r²SCAN run on In3Ga4AlN8 (indium gallium aluminum nitride) (R3m, #160), neutral vacant Ga site (site 2 of 4), 48-atom cell, chemical potentials of the pure elements finished: E_form = 7.01 eV
HISS+SOC run on wolframite-type gallium niobate(001) surface, slab thickness = 7.4 Å finished: calculated electronic band gap = 5.05 eV
r²SCAN run on BS2Se3Y6(010) surface (C2/m, #12), slab thickness = 17.6 Å finished: E_vac − E_F = 2.45 eV
r²SCAN run on GeHf2O8Zr (I-42m, #121), neutral F interstitial, calculated in a cell of 24 atoms finished: total spin magnetic moment of the cell = 1 μ_B, largest local spin magnetic moment μ_spin = 0.207 μ_B
HISS run on Ru2Co2CuAl5 intermetallic (P4/mmm, #123), (101) surface, slab thickness = 11.6 Å (remark: doubtful) finished: spin polarisation near the Fermi level = -7.88 %
HISS run on AgCl5FFrSn (P1, #1) finished: compression modulus = 10 GPa
MS-PBEl run on Mg4Au2Sn intermetallic (R-3m, #166), (0001) surface, slab thickness = 7.7 Å finished: surface energy γ = 0.77 J m-2
PET-OMat-S (machine-learned potential) run on La2Ni2Sn intermetallic (P4/mbm, #127) finished: G_VRH = 20.82 GPa, Young's modulus (Voigt–Reuss–Hill average) = 56.61 GPa, stiffness matrix element C11 = 83.22 GPa, stiffness matrix element C12 = 57.91 GPa, stiffness matrix element C13 = 58.85 GPa, stiffness matrix element C33 = 86.65 GPa